We ran DFT (r2SCAN) on gallium nitride (space group P6₃mc) (wurtzite-type, equal biaxial tensile strain parallel to (101̄0), out-of-plane lattice parameter optimized) and found that its initial biaxial modulus is 401 GPa.
We ran DFT (r2SCAN) on aluminum nitride (space group P6₃mc) (wurtzite-type, equal biaxial tensile strain parallel to (112̄0), out-of-plane lattice parameter optimized) and found that its initial biaxial modulus is 432 GPa.
We ran DFT (r2SCAN) on C (space group Fd-3m) (in biaxial tension in (111), equal strains in the plane, free along its normal) and found that its initial biaxial modulus is 1294 GPa.
We ran DFT (r2SCAN) on TaN (space group P-6m2) (WC-type structure, in biaxial tension in (11-20), equal strains in the plane, free along its normal) and found that its initial biaxial modulus is 822 GPa.
When SiO2 (space group P3121) (α-quartz structure, in biaxial tension in (10-10), equal strains in the plane, free along its normal) is calculated with DFT (r2SCAN), the initial biaxial modulus is 101 GPa.
When rhodium (space group Fm3̄m) ((111) biaxial tension, equal in-plane strains, zero out-of-plane normal stress) is calculated with DFT (r2SCAN), the initial biaxial modulus is 613 GPa.
When Cu (space group Fm-3m) (in biaxial tension in (110), equal strains in the plane, free along its normal) is calculated with DFT (r2SCAN), the initial biaxial modulus is 281 GPa.
We ran DFT (r2SCAN) on NiSi (space group Pnma) (MnP-type structure, axes b < a < c, in biaxial tension in (100), equal strains in the plane, free along its normal) and found that its initial biaxial modulus is 301 GPa.
When titanium nitride (space group Fm3̄m) ((111) biaxial tension, equal in-plane strains, zero out-of-plane normal stress) is calculated with DFT (r2SCAN), the initial biaxial modulus is 604 GPa.
When hafnium oxide (space group P2₁/c) (baddeleyite, a < b < c, β = 100°, (010) biaxial loading, εxx = εyy > 0, σzz = 0 with z normal to the plane) is calculated with DFT (r2SCAN), the initial biaxial modulus is 269 GPa.